First-principles data

We ran DFT-r2SCAN on Pd5TlSb [P4/mmm] and found that its field gradient Vzz (Tl) is -1.46 ×10²¹ V/m², its field gradient's asymmetry (Tl) is 0.00, its field gradient Vzz (Sb) is -3.85 ×10²¹ V/m², its field gradient's asymmetry (Sb) is 0.00, its quadrupole coupling size (Sb) is 50.6 MHz and its highest NQR line (Sb) is 15.2 MHz.
We ran r2SCAN+rVV10 on Cs3Ce3MnS8 [R-3m] and found that its field gradient Vzz (Cs) is -15.2 ×10²¹ V/m², its field gradient's asymmetry (Cs) is 0.48, its quadrupole coupling size (Cs) is 1.26 MHz, its highest NQR line (Cs) is 0.263 MHz, its field gradient Vzz (Mn) is 1.35 ×10²¹ V/m² and its field gradient's asymmetry (Mn) is 0.00.
When alpha-Li4Zn(PO4)2 is calculated with DFT-r2SCAN, the field gradient Vzz (Zn) is -1.18 ×10²¹ V/m², the field gradient's asymmetry (Zn) is 0.57, the quadrupole coupling size (Zn) is 3.47 MHz and the highest NQR line (Zn) is 0.986 MHz.
We ran DFT-r2SCAN on Rb5IO6 [C2/m] and found that its field gradient Vzz (I) is -0.49 ×10²¹ V/m², its field gradient's asymmetry (I) is 0.48, its quadrupole coupling size (I) is 8.20 MHz and its highest NQR line (I) is 2.36 MHz.
When C6H7O3F [P1] is calculated with r2SCAN+rVV10, the field gradient Vzz (F) is 27.4 ×10²¹ V/m² and the field gradient's asymmetry (F) is 0.11.
When Pd4Cu2Au5 [C2/m] is calculated with DFT-r2SCAN, the field gradient Vzz (Cu) is -0.97 ×10²¹ V/m², the field gradient's asymmetry (Cu) is 0.63, the quadrupole coupling size (Cu) is 5.15 MHz and the highest NQR line (Cu) is 2.74 MHz.
We ran DFT-r2SCAN on Sc5Si2S2 [Cmce] and found that its field gradient Vzz (Si) is 2.65 ×10²¹ V/m², its field gradient's asymmetry (Si) is 0.14, its field gradient Vzz (S) is 1.09 ×10²¹ V/m², its field gradient's asymmetry (S) is 0.12, its quadrupole coupling size (S) is 1.83 MHz and its highest NQR line (S) is 0.918 MHz.
When SrCaVF6 [P-31c] is calculated with r2SCAN+U, the field gradient Vzz (F) is 3.84 ×10²¹ V/m² and the field gradient's asymmetry (F) is 0.63.